Computed values

Calculations on Pd on Si's site in 4H-SiC (P63mc) (4H polytype, charge -1, spin 3/2, on the hexagonal site of Si, about C3v symmetry, nucleus: C with 3 Si at 1.84 Å and 1 Pd at 2.08 Å, 2.08 Å from the atom with the most spin, mean of 3 alike) with HSE yield an isotropic ¹³C hyperfine coupling constant of 14.2 MHz, a dipolar part of the ¹³C hyperfine interaction, (A∥ − A_iso)/2 of 8.46 MHz, a Voronoi spin population of the atom of 0.320 electrons, a site-projected net spin of s character (PAW sphere) of 0.011 electrons and a Np↑ − Np↓ in the atom's PAW sphere of 0.162 electrons.

With HSE, we obtain for a substitutional cobalt impurity in diamond (C) (charge 0, spin 1/2, about C2v symmetry, nucleus: C with 4 C at 1.51 to 1.55 Å, 2.62 Å from the atom with the most spin, mean of 4 alike) an isotropic ¹³C hyperfine coupling constant of 10.5 MHz, a dipolar part of the ¹³C hyperfine interaction, (A∥ − A_iso)/2 of 1.61 MHz, a Voronoi spin population of the atom of 0.012 electrons, a site-projected net spin of s character (PAW sphere) of 0.002 electrons and a Np↑ − Np↓ in the atom's PAW sphere of 0.006 electrons.